When MnAlF<sub>5</sub> (space group Cmcm) is calculated with r²SCAN+U, the Bader partial charge averaged over Mn sites is 1.69 e, the Bader partial charge averaged over Al sites is 2.65 e and the Bader partial charge averaged over F sites is -0.87 e.

When MnSeO<sub>3</sub> (manganese selenite) (space group P2<sub>1</sub>/c) is calculated with r²SCAN+U, the Bader partial charge averaged over Mn sites is 1.59 e, the Bader partial charge averaged over Se sites is 2.05 e and the Bader partial charge averaged over O sites is -1.21 e.

When Pd<sub>3</sub>Zn<sub>2</sub>Al (space group P-3m1) is calculated with r²SCAN, the Bader partial charge averaged over Pd sites is -0.92 e, the Bader partial charge averaged over Zn sites is 0.47 e and the Bader partial charge averaged over Al sites is 1.81 e.

We ran r²SCAN+rVV10 on CsCuZnSe2 (space group Cmme) and found that its Bader partial charge averaged over Cs sites is 0.80 e, its Bader partial charge averaged over Cu sites is 0.28 e, its Bader partial charge averaged over Zn sites is 0.79 e and its Bader partial charge averaged over Se sites is -0.93 e.